Calculated properties

According to r²SCAN, the (110) surface of Ag2AuSiS4 in I-42m (ending in half a plane of Ag over S) has a work function φ of 5.96 eV.